DFT results

Formula; Symmetry; System; Functional; Remark; Result
BPS4; I222; neutral P vacancy, under +2.4% of biaxial strain in the (001) plane, 36-atom cell; rev-vdW-DF2; -; "net μ_spin per cell 1 Bohr magnetons; max. atomic spin moment ms 0.147 Bohr magnetons"
Na3Cl2I; P-3m1; Se_{I} center, under +2.4% of biaxial strain in the (0001) plane (on the ordered crystal's own axes), 1 in 4; DFT-PBE; doubtful; net μ_spin per cell 1 Bohr magnetons